crystal & symmetry & method & mean distance d_avg of the 2 nearest atoms from the Si site [Å] \\
\hline
ordered Cs₂Cd₀.₅Zn₀.₅Si & C2/m & r2SCAN meta-GGA & 2.448 \\